Simulation summary

Bi_5 cluster on the bare buckled-dimer Si(100) surface in its p(2×2) cell, lowest form found, unreacted with the surface / rev-vdW-DF2 (remark: the same calculation in r2SCAN+rVV10 missed its lab check) / −E_form per atom of the adsorbed cluster, relative to isolated adatoms (positive = stable): 0.59 eV / energy cost of splitting off one atom as an isolated adatom: 0.40 eV / Eb/n relative to isolated gas-phase atoms (positive = bound): 3.34 eV / reaction energy for dissociation into adsorbed fragments of 3 and 2 atoms: -0.40 eV
cluster of 6 Mo atoms on the bare monoclinic WO₃(001) surface, lowest form found, unreacted with the surface / r²SCAN+rVV10 (remark: this method missed its lab check; an atom lies within the surface; includes the cost of raising sunken adatoms to the surface; rests on an intact structure that is metastable against reacting with the surface) / −E_form per atom of the adsorbed cluster, relative to isolated adatoms (positive = stable): -0.34 eV / energy cost of splitting off one atom as an isolated adatom: -0.45 eV
Nb5 on S-deficient monolayer MoS₂ (freestanding, one S vacancy per 16 top S sites), lowest form found, unreacted with the surface / r²SCAN+rVV10 (remark: this method missed its lab check; each separated part has a vacancy of its own; rests on an intact structure that is metastable against reacting with the surface) / −E_form per atom of the adsorbed cluster, relative to isolated adatoms (positive = stable): -0.67 eV / energy cost of splitting off one atom as an isolated adatom: -0.83 eV / reaction energy for dissociation into adsorbed fragments of 3 and 2 atoms: 0.06 eV
Zn_2 cluster on the clean InP(110) surface, lowest form found, unreacted with the surface / GGA-PBEsol (remark: the same calculation in r2SCAN+rVV10 missed its lab check; the intact adatom is only metastable) / −E_form per atom of the adsorbed cluster, relative to isolated adatoms (positive = stable): -0.04 eV / energy cost of splitting off one atom as an isolated adatom: -0.09 eV
a 5-atom Sb cluster on bare wurtzite ZnO(10-10), lowest form found, unreacted with the surface / rev-vdW-DF2 (remark: the same calculation in r2SCAN+rVV10 missed its lab check) / −E_form per atom of the adsorbed cluster, relative to isolated adatoms (positive = stable): 0.89 eV / energy cost of splitting off one atom as an isolated adatom: 0.60 eV / Eb/n relative to isolated gas-phase atoms (positive = bound): 2.81 eV / reaction energy for dissociation into adsorbed fragments of 3 and 2 atoms: 0.30 eV
a 5-atom Mn cluster on α-cristobalite SiO2(101) with 4.9 F per nm², lowest form found, unreacted with the surface / rev-vdW-DF2 (remark: the same calculation in r2SCAN+rVV10 missed its lab check; a much lower form may have been missed; rests on an intact structure that is metastable against reacting with the surface; a cluster changed between flat and heaped in this method; the flat form may be barely stable, or a saddle; the flat form isn't level) / −E_form per atom of the adsorbed cluster, relative to isolated adatoms (positive = stable): 1.38 eV / energy cost of splitting off one atom as an isolated adatom: 2.73 eV / Eb/n relative to isolated gas-phase atoms (positive = bound): 1.52 eV / reaction energy for dissociation into adsorbed fragments of 3 and 2 atoms: 3.18 eV
a 3-atom Pd cluster on Ti(0001), lowest form found, unreacted with the surface / GGA-PBEsol (remark: the same calculation in r2SCAN+rVV10 missed its lab check; the program warned about an electronic state; the slab's magnetism may be an artefact) / −E_form per atom of the adsorbed cluster, relative to isolated adatoms (positive = stable): 0.03 eV / energy cost of splitting off one atom as an isolated adatom: 0.08 eV / per-atom energy with the bulk metal as zero: -1.02 eV / Eb/n relative to isolated gas-phase atoms (positive = bound): 5.47 eV
Bi_4 adsorbed on the (2×1) O/W(110) surface with 0.50 ML O in triply coordinated sites, lowest form found, unreacted with the surface / RPBE (remark: the same calculation in r2SCAN+rVV10 missed its lab check; a larger cell may hold a lower, longer shape; a cluster changed between flat and heaped in this method; the flat form isn't level) / −E_form per atom of the adsorbed cluster, relative to isolated adatoms (positive = stable): -0.20 eV / energy cost of splitting off one atom as an isolated adatom: -0.63 eV / Eb/n relative to isolated gas-phase atoms (positive = bound): 2.13 eV / reaction energy for dissociation into adsorbed fragments of 2 and 2 atoms: -0.66 eV